Formula	Symmetry	Case	experiment	Theory	Remark	Result
TiSi3C4	P-4m2, tetragonal	-	-	DFT (PBEsol)	-	C13 139.1 GPa; C33 344.0 GPa; C44 74.59 GPa; polycrystalline Poisson's ratio ν (Hill average) 0.301; vL (polycrystal) 9.857 km/s; transverse acoustic velocity vT in polycrystalline form 5.263 km/s
beta-magnesium silicide	-	-	thermal conductivity 7.78 W/(m K) (300 K)	DFT (PBEsol)	-	lowest optical phonon frequency at Γ (imaginary shown as negative) 259.9 cm⁻¹; κl,avg (300 K) 10.48 W/m·K; average lattice thermal conductivity of the isotopically pure crystal at 300 K 11.12 W/m·K
rock salt barium selenide	Fm-3m, cubic	at 6 GPa	-	DFT (PBEsol)	-	electron band mass 0.35 m_0
K2PdBr4	P4/mmm	+1% uniaxial strain along [001]	-	DFT-LDA	doubtful	hole effective mass mh* harmonically averaged over directions 2.619 m_0